Task: estimate the transition-state theory on optB88-vdW//r2SCAN+rVV10 result for the reaction ZnEt2 → ZnEt* + Et* (ZnEt2 = diethylzinc) at a full inhibitor layer of aniline (bound by aniline → C6H6N* + ½ H2; 4.5 per nm²), less one molecule per cell, on clean TiN(100) surface (in-plane cell area 1.78 nm², pressure of the gas 10 Pa) (remark: not checked against measurements; with estimated vibrations).
Answer: log10(k<sub>rev</sub>/s⁻¹) at 250 °C 9.2

Task: estimate the transition-state theory on optB88-vdW//r2SCAN+rVV10 result for the reaction MoO2Br* + H2 → MoHO2* + HBr on disordered RuO2 layer on Ru(0001), with 3.8 OH per nm² (a model of ruthenium's native oxide), carrying the product of O-H* + MoO2Br2 → O-MoO2Br* + HBr (1.57 nm² cell, gas at 10 Pa) (remark: not checked against measurements; its electronic state is in doubt; one patch of a glass that a learned potential made).
Answer: log10 of the net rate per site in s⁻¹ at 150 °C, for this reaction in the absence of competing ones -13.6, log10 of the net rate per site in s⁻¹ at 250 °C, for this reaction in the absence of competing ones -10.6, log10 of the net rate per site in s⁻¹ at 350 °C, for this reaction in the absence of competing ones -8.5 and log10 of the net rate per site in s⁻¹ at 450 °C, for this reaction in the absence of competing ones -7.0

Task: estimate the transition-state theory on r2SCAN+rVV10 result for the reaction C8H18O3P* + H2O → OctPO3H2 + OH* at a full inhibitor layer of octylphosphonic acid (bound by OctPO3H2 → PC8H18O3* + ½ H2; 5.4 per nm²) on bare copper(111) (in-plane cell area 1.48 nm², pressure of the gas 10 Pa) (remark: this method missed its lab check on layers' densities and losses; other bonds change too; with estimated vibrations).
Answer: E<sub>a</sub>,des of the gaseous product at 250 °C (Arrhenius) 1.34 eV, lg(A/s⁻¹), desorption of the gaseous product, T = 250 °C 23.5 and log10 k<sub>des</sub> (k<sub>des</sub> in s⁻¹) for the gaseous product at 250 °C 10.6

Task: estimate the r2SCAN+rVV10 result for the reaction Ru(EtCp)2 → C14H17Ru* + H* (by C-H scission, with the H going to the surface's O; Ru(EtCp)2 = bis(ethylcyclopentadienyl)ruthenium) at a full inhibitor layer of aniline (bound by aniline → C6H6N* + ½ H2; 4.0 per nm²) on Ru(0001)-(2×2)-O (0.25 ML, hcp sites) (surface cell area 1.76 nm²) (remark: the inhibitors move aside, over an unknown barrier).
Answer: QTAIM charge of the reacting Ru atom at the transition state 0.14 e, QTAIM charge of the reacting O atom at the transition state -1.02 e, QTAIM charge of the reacting C atom at the transition state -0.33 e and QTAIM charge of the reacting H atom at the transition state 0.43 e

Q: What does transition-state theory on r2SCAN+rVV10 give for the reaction C4H11O3Si* + H* → C4H10 + H2O3Si* at a full inhibitor layer of butyltrihydroxysilane (bound by Si(nBu)(OH)3 + OH* → SiC4H11O3* + H2O; 4.2 per nm²) on a-HfO<sub>2</sub> slab with 6.7 surface OH per nm² (surface cell area 1.19 nm²) (remark: this method missed its lab check on layers' densities and losses; a higher saddle may lie on the way; one patch of a glass that a learned potential made; other bonds change too; the loss may only thin the layer; with estimated vibrations)?
A: The log10 of the net rate per site in s⁻¹ at 150 °C, for this reaction in the absence of competing ones is -21.4, the log10 of the net rate per site in s⁻¹ at 250 °C, for this reaction in the absence of competing ones is -14.8, the log10 of the net rate per site in s⁻¹ at 350 °C, for this reaction in the absence of competing ones is -10.3 and the log10 of the net rate per site in s⁻¹ at 450 °C, for this reaction in the absence of competing ones is -7.1.

Q: What does r2SCAN+rVV10 give for the reaction MoO2Cl2 → MoO2Cl2* (between the inhibitors) at a full inhibitor layer of hexanethiol (bound by HexSH → C6H13S* + ½ H2; 5.9 per nm²), less one molecule per cell, on bare molybdenum(110) (surface cell area 1.54 nm²) (remark: not checked against measurements; the inhibitors move aside, over an unknown barrier; the reference layer relaxed to a lower form)?
A: The ΔE<sub>rxn</sub> (separated reactants → adsorbed products) is -3.28 eV.

Task: estimate the transition-state theory on optB88-vdW//r2SCAN+rVV10 result for the reaction O-H* + Ru(EtCp)2 → O-Ru(EtCp)* + EtCpH (Ru(EtCp)2 = bis(ethylcyclopentadienyl)ruthenium) at a full inhibitor layer of tris(dimethylamino)(methyl)silane (bound by SiMe(NMe2)3 + H* → SiC5H15N2* + C2H7N; 1.4 per nm²), less one molecule per cell, on amorphous SiO2 with 4.1 OH per nm² (1.45 nm² cell, gas at 10 Pa) (remark: not checked against measurements; one patch of a glass that a learned potential made; the slab has a lower form; with estimated vibrations).
Answer: log10 k<sub>des</sub> (k<sub>des</sub> in s⁻¹) for the gaseous product at 250 °C -0.7 and log10 of the probability of reaction per gas-surface collision at 250 °C -11.7

Q: What does transition-state theory on r2SCAN+rVV10 give for the reaction MoCl5 → MoCl4* + Cl* at a full inhibitor layer of aniline (bound by aniline + OH* → C6H6N* + H2O; 3.6 per nm²) on model of the native oxide film on cobalt, wurtzite CoO(0001) with bridging OH at a surface density of 5.7 nm⁻² (in-plane cell area 1.40 nm², pressure of the gas 10 Pa) (remark: not checked against measurements; from a constrained structure, not a true saddle; its electronic state is in doubt; the adsorbed precursor is ionized, so this holds only at about one per cell; the rate leaves out the wait in a deeper state, so may be far too fast; the top may be a constrained point on the way into the layer; with estimated vibrations)?
A: The log10(A / s⁻¹) for the reaction from the adsorbed state at 400 °C is 12.1.

Task: estimate the optB88-vdW//r2SCAN+rVV10 result for bis(cyclopentadienyl)dimethylhafnium adsorbed on a full inhibitor layer of aniline (bound by aniline → C6H6N* + ½ H2; 2.7 per nm²) on bare W(110) (1.48 nm² cell) (remark: not checked against measurements; its electronic state is in doubt).
Answer: adsorption energy for molecular (undissociated) adsorption, negative if favorable -0.96 eV

Task: estimate the HSE06-D3(BJ)//r2SCAN+rVV10 result for the reaction Cl* + SiH3Cl → H* + SiH2Cl2 on Si0.5Ge0.5(100)-(2×1), with one Cl on each dimer atom (1.22 nm² cell) (remark: not checked against measurements; one random arrangement of the alloy).
Answer: ΔE<sub>rxn</sub> (separated reactants → adsorbed products) -0.20 eV, overall reaction energy, separated reactants to separated products -0.06 eV and by-product desorption energy 0.15 eV

Q: What does transition-state theory on rev-vdW-DF2//r2SCAN+rVV10 give for the reaction C4H10O3P* + H2O → BuPO3H2 + OH* at a full inhibitor layer of butylphosphonic acid (bound by BuPO3H2 → PC4H10O3* + ½ H2; 5.4 per nm²) on bare cobalt(0001) (in-plane cell area 1.47 nm², pressure of the gas 10 Pa) (remark: r2SCAN+rVV10 missed its lab check on layers' densities and losses; a lower path may exist; a structure isn't fully relaxed; the loss may only thin the layer)?
A: The log10 of the net rate per site in s⁻¹ at 150 °C, for this reaction in the absence of competing ones is -10.5, the log10 of the net rate per site in s⁻¹ at 250 °C, for this reaction in the absence of competing ones is -8.5, the log10 of the net rate per site in s⁻¹ at 350 °C, for this reaction in the absence of competing ones is -7.0 and the log10 of the net rate per site in s⁻¹ at 450 °C, for this reaction in the absence of competing ones is -6.0.

Task: estimate the transition-state theory on r2SCAN+rVV10 result for the reaction MoOF3* + H2 → MoHF3(OH)* on amorphous Ta2O5 with 4.7 OH per nm², carrying the product of O-H* + MoOF4 → O-MoOF3* + HF (1.27 nm² cell, gas at 10 Pa) (remark: not checked against measurements; one patch of a glass that a learned potential made; the precursor's own reaction is doubtful; the product can fall back, so it assumes a further step that takes 1 s; the slab has a lower form; with estimated vibrations).
Answer: log10 of the net rate per site in s⁻¹ at 150 °C, for this reaction in the absence of competing ones -24.0, log10 of the net rate per site in s⁻¹ at 250 °C, for this reaction in the absence of competing ones -21.4, log10 of the net rate per site in s⁻¹ at 350 °C, for this reaction in the absence of competing ones -19.6 and log10 of the net rate per site in s⁻¹ at 450 °C, for this reaction in the absence of competing ones -18.3